Relaxed structures from a DFT study of interstitial O near the interface of amorphous ZrO2 on amorphous Al2O3

They can include metastable forms and reference structures, such as a clean host or a free molecule. Learned potentials proposed many of the starting structures, and made any amorphous part.

A periodic cell (Al52O159Zr40, charge +2), relaxed in r2SCAN:
251
Lattice="11 0 0 0 11 0 0 0 23.5601" pbc="T T T"
Al 1.294 1.518 0.017
Al 3.268 7.123 0.09
O 0.702 4.528 0.249
Zr 0.018 6.553 0.208
Zr 1.118 9.457 0.409
Zr 4.652 2.219 0.462
O 3.73 5.398 0.549
O 7.133 7.263 0.468
O 2.333 0.126 0.623
O 9.598 3.089 0.612
Zr 8.134 1.761 0.859
O 10.125 8.301 1.068
Zr 8.056 8.919 1.073
Zr 4.501 9.954 1.074
O 1.692 7.532 1.248
O 4.388 7.755 1.412
O 8.65 10.921 1.405
O 7.419 4.98 1.6
O 0.875 1.926 1.734
O 6.338 9.817 1.78
Zr 5.333 5.765 1.904
O 4.369 1.041 2.025
O 5.002 3.648 2.017
O 10.182 5.869 2.138
Zr 0.016 3.789 2.228
O 0.797 9.775 2.426
O 6.973 1.584 2.608
Zr 2.114 0.569 2.815
O 3.368 9.846 2.752
O 1.634 4.335 3.096
Zr 10.622 8.049 3.094
O 8.498 8.925 3.133
Zr 2.961 7.914 3.271
Zr 8.278 5.328 3.408
O 3.933 6.131 3.389
O 6.638 6.691 3.381
Zr 7.423 10.755 3.509
Zr 5.2 2.366 3.612
O 9.496 3.607 3.63
O 1.236 7.056 3.904
O 9.087 0.732 4.218
O 3.322 1.577 4.152
O 6.934 3.897 4.228
O 9.366 6.944 4.427
O 1.003 0.729 4.508
O 6.032 9.537 4.472
Zr 2.663 4.997 4.648
O 4.4 3.897 4.703
Zr 7.433 7.923 4.89
Zr 8.359 2.496 5.05
O 10.883 8.954 4.994
O 6.5 1.4 5.155
O 3.412 8.347 5.195
Zr 10.418 10.829 5.536
O 8.439 9.677 5.646
O 1.803 3.388 5.654
O 7.485 5.96 5.725
Zr 2.366 1.413 6.01
Zr 5.797 4.736 5.994
Zr 10.835 7.132 6.094
O 1.533 5.914 6.165
Zr 4.762 9.428 6.165
O 4.172 0.401 6.312
O 10.05 1.983 6.307
O 10.128 5.157 6.316
O 4.1 5.868 6.46
O 7.655 3.438 6.738
O 6.49 8.295 6.684
O 1.337 10.852 6.81
O 4.828 3.223 7.193
Zr 0.687 4.096 7.198
Zr 5.776 1.406 7.426
O 1.052 8.084 7.461
Zr 8.44 5.225 7.566
Zr 7.822 9.671 7.591
O 9.947 10.442 7.582
O 7.801 0.789 7.653
Zr 2.819 6.907 7.668
O 9.321 7.327 7.669
O 1.565 2.32 7.931
O 6.37 5.299 7.998
O 3.736 8.737 7.982
O 5.834 10.35 7.954
Zr 9.562 1.594 8.272
O 9.967 3.725 8.451
O 1.507 5.419 8.531
Zr 0.779 9.871 8.457
O 3.995 0.996 8.913
Zr 5.042 4.197 9.023
O 6.176 2.43 9.223
O 4.033 6.095 9.435
O 0.027 0.725 9.536
O 8.441 9.31 9.521
Zr 4.329 10.025 9.542
O 8.564 5.583 9.6
Zr 2.249 1.766 9.793
O 3.178 3.662 9.795
Zr 9.449 7.432 9.919
O 2.21 10.413 9.871
O 8.938 2.14 10.148
O 2.085 7.438 10.148
O 5.86 8.489 10.139
O 0.06 8.703 10.085
Zr 2.053 5.343 10.479
O 0.796 3.696 10.64
Zr 9.598 4.038 10.625
O 5.807 10.932 10.754
Zr 5.627 1.889 11.101
O 5.57 4.08 11.067
O 10.663 6.054 11.084
Zr 4.654 7.19 11.066
Zr 7.318 9.636 11.209
O 3.688 8.961 11.393
Zr 10.194 0.854 11.47
O 3.711 1.63 11.463
O 8.482 7.86 11.624
Zr 1.564 8.959 11.584
O 1.292 1.435 11.774
O 8.222 0.347 11.961
O 3.224 6.026 12.134
O 8.266 4.433 12.163
O 6.243 6.526 12.213
O 10.18 2.725 12.291
Al 6.55 4.775 12.295
O 10.957 10.102 12.297
Al 0.888 3.171 12.371
Al 2.751 1.234 12.917
O 6.485 2.146 12.928
Al 10.78 6.281 12.863
O 1.13 7.472 13.023
Al 7.588 7.346 13.141
O 0.715 4.798 13.19
O 6.939 9.084 13.167
O 2.133 10.466 13.384
Al 8.126 1.36 13.524
O 2.239 2.91 13.538
O 9.124 6.305 13.689
O 4.256 0.643 13.825
Al 2.75 6.632 13.773
O 9.825 0.734 13.869
Al 0.339 10.681 14.048
Al 8.425 4.547 14.146
O 6.639 4.616 14.059
O 3.563 8.212 14.144
Al 5.621 1.56 14.382
Al 3.586 10.024 14.437
O 8.664 2.821 14.48
O 4.397 5.882 14.61
O 7.023 0.491 14.718
Al 1.559 4.092 14.822
Al 6.849 9.722 14.82
O 6.779 7.286 14.907
O 0.872 1.191 15.071
Al 10.24 2.112 15.097
O 1.985 5.84 15.217
Al 4.926 7.542 15.161
Al 5.399 4.633 15.29
O 10.836 9.637 15.375
O 5.179 2.837 15.533
O 10.864 3.825 15.477
O 5.196 9.5 15.458
O 8.229 9.164 15.763
O 8.449 5.186 15.972
O 3.056 10.78 15.965
O 2.421 3.174 16.146
Al 8.203 7.305 16.07
Al 2.193 1.325 16.221
O 9.98 7.064 16.326
O 9.646 1.188 16.504
Al 9.326 10.387 16.472
Al 10.261 5.187 16.567
Al 0.076 8.411 16.616
O 4.31 7.365 16.83
Al 2.337 6.302 16.94
O 5.847 4.906 17.047
Al 4.359 10.277 17.168
Al 5.477 2.417 17.285
O 1.655 7.957 17.307
O 7.219 2.836 17.384
O 5.229 0.753 17.462
Al 7.626 4.62 17.469
O 0.742 5.59 17.461
Al 8.426 1.612 17.675
O 7.373 7.162 17.67
O 10.263 9.566 17.754
O 8.004 10.92 17.773
Al 2.58 3.417 17.911
O 2.433 1.556 17.953
O 3.229 5.194 18.013
Al 5.62 7.615 17.978
O 9.662 4.389 18.126
O 5.558 9.338 18.215
O 2.978 10.079 18.41
O 4.402 3.157 18.58
Al 4.907 4.984 18.63
Al 2.122 8.656 18.873
Al 6.925 10.193 18.924
O 1.263 3.711 19.062
Al 0.132 5.158 19.109
O 7.622 5.055 19.218
O 8.88 2.091 19.26
O 5.332 6.584 19.347
Al 2.78 0.538 19.442
Al 8.017 6.91 19.435
Al 10.471 10.149 19.361
O 0.834 0.42 19.545
O 9.765 6.736 19.663
O 7.764 8.825 19.71
Al 8.871 3.826 19.782
O 0.624 8.934 19.823
O 0.203 1.527 19.955
O 1.149 6.239 20.133
O 3.027 7.927 20.17
O 6.705 0.399 20.286
O 2.683 1.997 20.479
O 5.25 4.454 20.472
Al 3.98 3.168 20.578
Al 0.01 7.49 20.637
O 9.434 10.8 20.572
Al 8.233 1.307 20.732
Al 1.158 2.961 20.664
O 10.426 4.102 20.75
O 3.76 10.652 20.759
Al 2.681 6.288 21.015
O 7.274 6.923 21.143
O 7.922 3.118 21.16
Al 5.708 6.076 21.18
O 2.762 4.384 21.323
Al 7.271 8.658 21.417
Al 3.95 8.874 21.381
Al 5.298 0.257 21.463
O 5.094 2.204 21.573
O 5.666 9.319 21.658
Al 6.398 3.452 21.889
O 4.28 6.888 21.915
O 0.512 2.505 22.29
O 0.039 8.028 22.312
Al 9.521 10.643 22.342
O 8.461 1.024 22.496
O 6.357 5.07 22.6
O 8.41 9.295 22.594
Al 10.288 3.838 22.661
O 1.927 6.308 22.655
O 9.395 5.463 22.931
O 3.108 8.911 23.03
O 0.083 10.956 23.057
O 5.107 0.318 23.234
Al 2.448 4.526 23.192
O 6.578 2.687 23.527
O 2.782 2.767 23.5
Al 7.728 5.691 23.532

A periodic cell (Al52O159Zr40, charge -2), relaxed in r2SCAN:
251
Lattice="11 0 0 0 11 0 0 0 23.5601" pbc="T T T"
O 0.735 4.423 0.031
Zr 10.9 6.336 0.271
O 6.761 7.162 0.431
Zr 1.115 9.377 0.35
Zr 4.653 2.278 0.454
O 3.844 5.342 0.478
O 2.451 0.011 0.589
O 9.718 2.927 0.574
Zr 8.104 1.797 0.83
O 10.187 9.315 1.043
Zr 4.469 9.932 1
Zr 8.01 8.749 1.088
O 1.139 7.486 1.388
O 4.189 7.771 1.403
O 8.339 10.948 1.446
O 7.422 4.903 1.493
O 9.194 7.125 1.517
O 0.938 1.687 1.586
O 6.253 9.649 1.779
Zr 5.413 5.83 1.912
O 4.373 1.134 2.018
O 5.037 3.712 2.011
O 10.407 5.293 2.108
Zr 0.062 3.449 2.268
O 1.252 9.624 2.52
O 6.984 1.734 2.656
Zr 2.248 0.531 2.79
Zr 10.574 8.287 2.855
O 3.646 9.921 2.853
O 1.793 4.096 2.959
Zr 8.513 5.377 3.115
O 8.51 9.062 3.179
O 6.768 6.7 3.319
Zr 2.907 8.048 3.27
Zr 7.343 10.8 3.33
O 3.908 6.229 3.36
Zr 5.209 2.467 3.63
O 9.518 3.472 3.63
O 1.212 7.002 3.923
O 3.368 1.621 4.181
O 7.029 4.039 4.231
O 9.484 6.951 4.269
O 8.928 0.651 4.352
O 0.998 0.772 4.431
Zr 2.674 4.958 4.465
O 6.128 9.632 4.527
O 4.45 4.015 4.718
O 10.988 9.079 4.782
Zr 7.528 7.952 4.881
Zr 8.308 2.541 5.062
O 6.379 1.612 5.247
O 3.393 8.412 5.178
O 1.735 3.406 5.596
Zr 10.397 10.836 5.554
Zr 0.157 7.175 5.705
O 8.658 9.414 5.825
O 7.542 6.113 5.855
Zr 2.328 1.447 5.978
Zr 5.927 4.799 6.013
O 1.748 5.884 6.112
Zr 4.792 9.459 6.171
O 10.081 2 6.29
O 4.148 0.414 6.357
O 10.256 5.476 6.483
O 4.314 6.004 6.567
O 7.788 3.572 6.739
O 6.459 8.341 6.661
O 1.317 10.879 6.775
O 4.901 3.282 7.198
Zr 0.745 4.173 7.202
Zr 5.779 1.405 7.425
O 1.032 8.068 7.359
O 7.811 0.788 7.562
Zr 8.496 5.394 7.635
O 9.977 10.481 7.628
Zr 2.927 6.897 7.658
Zr 7.868 9.536 7.689
O 1.649 2.388 7.912
O 8.9 7.557 8.018
O 3.706 8.778 7.986
O 5.841 10.351 7.998
O 6.462 5.306 8.074
Zr 9.542 1.62 8.237
O 10.046 3.76 8.445
Zr 0.786 9.837 8.429
O 1.597 5.46 8.537
O 3.996 1.027 8.951
Zr 5.096 4.225 9.022
O 6.187 2.417 9.234
O 0.062 0.799 9.518
O 4.1 6.076 9.457
Zr 4.325 10.066 9.552
O 8.634 5.586 9.681
O 8.483 9.556 9.693
Zr 2.237 1.78 9.795
O 3.221 3.654 9.829
O 2.203 10.418 9.852
Zr 9.444 7.522 10.013
O 8.935 2.171 10.122
O 0.093 8.727 10.051
O 5.82 8.506 10.175
O 2.3 7.422 10.339
Zr 2.128 5.345 10.502
Zr 9.627 4.046 10.625
O 0.827 3.714 10.677
O 5.785 10.972 10.782
Zr 5.588 1.927 11.113
O 5.615 4.075 11.081
O 10.693 6.09 11.13
Zr 4.501 7.281 11.099
Zr 7.263 9.676 11.268
Zr 10.18 0.82 11.435
O 3.677 1.628 11.498
O 3.704 9.123 11.498
Zr 1.582 8.957 11.579
O 8.417 7.888 11.677
O 1.267 1.411 11.792
O 8.209 0.386 11.993
O 8.27 4.46 12.19
O 3.258 5.906 12.226
O 10.163 2.687 12.284
Al 6.547 4.841 12.294
O 6.174 6.572 12.253
O 10.925 10.082 12.319
Al 0.865 3.151 12.39
Al 2.717 1.205 12.938
Al 10.791 6.28 12.901
O 6.45 2.117 12.956
O 1.155 7.452 13.074
Al 7.539 7.365 13.178
O 0.655 4.758 13.251
O 6.944 9.113 13.251
O 2.104 10.441 13.415
Al 8.113 1.356 13.544
O 2.208 2.885 13.564
O 9.116 6.329 13.73
Al 2.753 6.579 13.824
O 4.223 0.631 13.866
O 9.795 0.71 13.919
O 6.629 4.619 14.061
Al 8.418 4.55 14.14
Al 0.298 10.647 14.068
O 3.573 8.169 14.17
Al 5.607 1.529 14.411
Al 3.574 9.988 14.442
O 8.653 2.821 14.493
O 4.382 5.847 14.697
O 7.02 0.488 14.761
Al 1.522 4.046 14.854
O 6.777 7.273 14.946
Al 6.857 9.726 14.9
O 0.856 1.16 15.084
Al 10.219 2.084 15.121
Al 4.926 7.514 15.208
Al 5.418 4.605 15.32
O 1.946 5.791 15.268
O 10.816 9.61 15.427
O 10.84 3.784 15.525
O 5.189 9.482 15.481
O 5.223 2.812 15.573
O 8.23 9.149 15.856
O 8.428 5.174 15.987
O 3.03 10.716 15.973
Al 8.212 7.263 16.095
Al 2.184 1.274 16.228
O 2.389 3.137 16.172
O 9.985 7.037 16.397
O 9.646 1.18 16.539
Al 10.226 5.128 16.627
Al 9.342 10.378 16.571
Al 0.053 8.411 16.701
O 4.354 7.357 16.875
Al 2.215 6.191 17.007
O 5.87 4.85 17.073
Al 4.343 10.237 17.183
Al 5.492 2.364 17.329
O 1.619 7.867 17.348
O 5.253 0.698 17.418
Al 7.651 4.593 17.53
O 7.238 2.783 17.583
O 0.68 5.463 17.572
O 7.386 7.115 17.692
Al 8.517 1.599 17.792
O 8.021 10.921 17.829
O 2.45 1.478 17.933
O 10.352 9.633 17.854
Al 2.52 3.32 17.96
Al 5.649 7.598 18.012
O 9.546 4.264 18.095
O 3.171 5.139 18.065
O 5.559 9.321 18.238
O 2.966 10.001 18.407
O 4.36 3.11 18.544
Al 4.877 4.934 18.612
Al 2.108 8.594 18.892
Al 6.929 10.166 18.944
O 1.144 3.491 19.116
Al 0.123 4.999 19.253
O 7.625 5.048 19.28
O 5.34 6.529 19.341
Al 2.66 0.451 19.442
O 9.178 1.94 19.359
Al 8.035 6.884 19.466
Al 10.682 10.284 19.483
O 9.767 6.734 19.644
O 0.836 0.558 19.725
O 7.69 8.763 19.716
Al 8.81 3.733 19.785
O 0.67 8.884 19.903
O 3.056 7.846 20.138
O 1.116 6.163 20.217
O 6.734 0.347 20.315
Al 0.943 2.246 20.365
O 5.316 4.356 20.372
O 2.708 1.95 20.456
Al 3.94 3.158 20.568
O 10.257 4.134 20.723
Al 10.975 7.449 20.677
O 3.746 10.606 20.746
O 9.454 10.641 20.657
Al 8.327 1.152 20.782
O 7.832 2.914 21.038
Al 2.685 6.256 21.018
Al 5.754 5.988 21.107
O 7.296 6.892 21.186
O 2.975 4.482 21.335
Al 3.957 8.851 21.323
Al 7.229 8.631 21.425
Al 5.275 0.249 21.46
O 5.049 2.161 21.544
O 5.643 9.319 21.669
Al 6.369 3.374 21.786
O 4.38 6.879 21.852
O 0.449 2.328 22.072
O 10.891 7.894 22.384
O 6.374 4.976 22.485
Al 9.593 10.48 22.455
O 8.577 0.935 22.55
Al 10.343 3.728 22.563
O 8.33 9.217 22.645
O 2.012 6.355 22.714
O 0.281 10.891 22.832
O 9.307 5.285 22.91
O 3.121 8.819 22.959
Al 2.491 4.51 23.111
O 5.148 0.343 23.242
Al 1.354 1.389 23.4
O 2.776 2.712 23.401
O 6.58 2.661 23.454
Al 7.664 5.702 23.453
Al 3.509 7.037 23.465

A periodic cell (Al52O159Zr40, charge -2), relaxed in r2SCAN:
251
Lattice="11 0 0 0 11 0 0 0 23.5601" pbc="T T T"
O 0.771 4.48 0.122
Zr 0.931 9.487 0.065
O 10.098 10.073 0.192
Zr 10.998 6.434 0.294
O 9.662 3.049 0.545
O 3.885 5.434 0.54
O 6.849 7.121 0.492
Zr 4.636 2.018 0.561
Zr 8.077 1.907 0.872
O 3.064 0.625 0.963
Zr 7.939 8.814 1.041
Zr 4.489 9.945 1.143
O 9.568 7.641 1.255
O 8.028 10.977 1.341
O 1.216 7.685 1.436
O 0.89 1.823 1.513
O 4.239 7.754 1.489
O 7.473 4.897 1.562
Zr 5.452 5.768 1.905
O 6.21 9.395 1.931
O 4.993 3.577 2.013
O 10.239 5.455 2.092
Zr 0.034 3.616 2.211
O 0.675 9.999 2.21
O 5.307 0.83 2.253
Zr 1.972 0.537 2.78
O 3.275 9.847 2.815
O 7.456 1.979 2.892
O 1.745 4.231 2.94
Zr 10.664 8.314 2.898
O 8.547 9.143 3.114
Zr 7.217 10.873 3.23
Zr 8.435 5.35 3.33
O 6.803 6.717 3.31
Zr 2.997 7.895 3.305
O 4.015 6.119 3.423
Zr 5.322 2.429 3.668
O 9.61 3.573 3.734
O 1.226 7.042 3.906
O 3.337 1.566 3.988
O 6.953 4.044 4.239
O 9.505 7.001 4.249
O 8.869 0.531 4.428
O 0.914 0.825 4.5
Zr 2.713 4.867 4.512
O 6.153 9.661 4.567
O 4.423 3.876 4.798
Zr 7.553 8.005 4.848
O 0.104 9.102 4.792
Zr 8.353 2.467 4.992
O 3.477 8.332 5.202
O 6.4 1.585 5.285
O 1.72 3.374 5.576
Zr 10.372 10.815 5.588
Zr 0.168 7.184 5.723
O 7.603 6.079 5.753
Zr 2.361 1.425 5.923
O 8.763 9.302 5.871
Zr 5.936 4.775 6.015
O 1.753 5.876 6.079
Zr 4.827 9.457 6.18
O 4.171 0.429 6.314
O 10.059 1.955 6.288
O 10.274 5.479 6.473
O 4.3 5.944 6.555
O 6.491 8.311 6.649
O 7.803 3.556 6.689
O 1.373 10.88 6.795
O 4.932 3.271 7.226
Zr 0.756 4.157 7.202
Zr 5.806 1.396 7.435
O 1.048 8.058 7.361
O 7.824 0.745 7.601
Zr 8.516 5.357 7.606
Zr 2.945 6.893 7.639
Zr 7.891 9.498 7.7
O 9.998 10.472 7.657
O 1.68 2.387 7.891
O 6.479 5.319 8.031
O 8.908 7.526 8.026
O 3.714 8.769 7.99
O 5.844 10.328 7.985
Zr 9.549 1.605 8.242
O 10.062 3.748 8.425
Zr 0.817 9.839 8.433
O 1.611 5.458 8.516
O 4.026 1.022 8.951
Zr 5.123 4.235 9.023
O 6.222 2.423 9.239
O 4.116 6.083 9.446
O 0.085 0.808 9.52
Zr 4.336 10.059 9.555
O 8.637 5.557 9.662
O 8.489 9.527 9.689
Zr 2.252 1.779 9.783
O 3.245 3.655 9.804
O 2.219 10.425 9.858
Zr 9.452 7.502 10.01
O 0.101 8.721 10.049
O 8.955 2.171 10.126
O 5.824 8.503 10.175
O 2.306 7.418 10.337
Zr 2.149 5.339 10.485
Zr 9.632 4.046 10.629
O 0.847 3.715 10.671
O 5.794 10.966 10.781
Zr 5.591 1.923 11.102
O 5.616 4.074 11.079
O 10.685 6.076 11.129
Zr 4.502 7.282 11.101
Zr 7.274 9.673 11.267
Zr 10.195 0.831 11.44
O 3.678 1.636 11.492
O 3.706 9.121 11.498
Zr 1.581 8.952 11.583
O 8.416 7.875 11.671
O 1.276 1.417 11.793
O 8.219 0.384 11.984
O 8.269 4.458 12.188
O 3.252 5.899 12.215
O 6.171 6.565 12.248
O 10.18 2.7 12.289
Al 6.545 4.835 12.296
O 10.929 10.086 12.316
Al 0.883 3.16 12.391
Al 2.721 1.207 12.936
O 6.452 2.112 12.944
Al 10.786 6.276 12.899
O 1.146 7.451 13.064
Al 7.534 7.362 13.171
O 6.945 9.111 13.241
O 0.667 4.765 13.253
O 2.099 10.444 13.421
Al 8.11 1.351 13.539
O 2.216 2.888 13.573
O 9.111 6.329 13.725
O 4.227 0.617 13.847
Al 2.739 6.57 13.815
O 9.795 0.716 13.911
O 6.618 4.608 14.06
Al 8.41 4.55 14.143
Al 0.296 10.652 14.071
O 3.553 8.165 14.154
Al 5.604 1.523 14.393
Al 3.568 9.988 14.444
O 8.646 2.82 14.485
O 4.369 5.838 14.669
O 7.011 0.48 14.751
Al 1.516 4.06 14.866
O 6.755 7.277 14.932
Al 6.835 9.717 14.893
O 0.85 1.171 15.083
Al 10.216 2.097 15.113
Al 4.899 7.507 15.194
Al 5.389 4.59 15.307
O 1.94 5.805 15.275
O 10.802 9.617 15.426
O 10.826 3.802 15.523
O 5.166 9.47 15.47
O 5.2 2.79 15.563
O 8.21 9.155 15.852
O 8.415 5.185 15.97
O 3.029 10.745 15.973
Al 8.183 7.273 16.086
Al 2.168 1.298 16.236
O 2.372 3.153 16.187
O 9.953 7.056 16.408
O 9.645 1.196 16.532
Al 10.218 5.153 16.63
Al 9.317 10.395 16.56
Al 0.027 8.426 16.712
O 4.271 7.327 16.852
Al 2.236 6.221 17.015
O 5.831 4.863 17.051
Al 4.298 10.255 17.203
Al 5.477 2.349 17.323
O 1.593 7.891 17.368
O 5.277 0.673 17.457
O 7.221 2.799 17.532
Al 7.612 4.606 17.491
O 0.673 5.5 17.573
O 7.318 7.109 17.658
Al 8.502 1.628 17.766
O 7.998 10.953 17.8
O 2.441 1.495 17.941
O 10.322 9.662 17.851
Al 2.51 3.333 17.986
Al 5.572 7.567 17.999
O 9.527 4.306 18.095
O 3.144 5.134 18.088
O 5.499 9.293 18.207
O 2.92 10.036 18.425
O 4.372 3.11 18.523
Al 4.852 4.899 18.622
Al 2.058 8.634 18.908
Al 6.854 10.208 18.875
O 1.1 3.512 19.118
Al 0.101 5.021 19.246
O 7.563 5.065 19.23
O 9.128 1.997 19.342
O 5.253 6.508 19.336
Al 7.998 6.897 19.403
Al 2.607 0.498 19.466
Al 10.63 10.333 19.479
O 9.729 6.752 19.623
O 7.669 8.795 19.62
O 0.774 0.617 19.712
Al 8.756 3.788 19.773
O 0.605 8.925 19.897
O 2.972 7.914 20.203
O 6.684 0.394 20.258
O 1.083 6.18 20.255
Al 0.891 2.288 20.391
O 5.26 4.345 20.436
O 2.658 2.019 20.455
Al 10.935 7.471 20.647
Al 8.236 1.25 20.732
Al 3.881 3.19 20.704
O 10.199 4.173 20.729
O 9.396 10.702 20.652
O 3.681 10.697 20.751
O 7.724 2.984 20.991
Al 5.709 5.986 21.12
Al 2.659 6.312 21.063
O 7.235 6.889 21.091
Al 7.094 8.608 21.271
Al 3.851 8.968 21.343
Al 5.26 0.241 21.44
O 2.928 4.551 21.393
O 5.552 9.323 21.439
O 4.992 2.144 21.645
Al 6.308 3.378 21.862
O 4.355 6.89 21.881
O 0.458 2.438 22.113
O 10.955 7.931 22.352
Al 9.197 10.505 22.391
O 8.464 1.071 22.499
O 6.404 5.001 22.518
O 1.384 0.054 22.647
Al 10.357 3.818 22.571
O 8.017 9.23 22.565
O 2.029 6.435 22.793
O 9.375 5.414 22.927
O 3.202 8.921 23.054
O 5.276 0.18 23.231
Al 2.549 4.61 23.186
Al 1.574 1.629 23.387
O 2.906 2.875 23.418
O 6.514 2.669 23.531
Al 7.714 5.668 23.497
Al 3.548 7.134 23.514
